Calculated properties

## amorphous SiO2 with 4.1 OH per nm², band of the antisymmetric C-H stretch of CH2 bonded to C and Si (mixed with the antisymmetric C-H stretch of CH2 bonded to two C; one mode per cell) at the reacting site after the step O-H* + Si(nPr)Cl3 → O-Si(nPr)Cl2* + HCl, 1.5 nm² cell
PBEsol results
remark: one small patch, and a learned potential made the glass; the product may have lower forms
average bond length for the stretching mode: 1.108 Å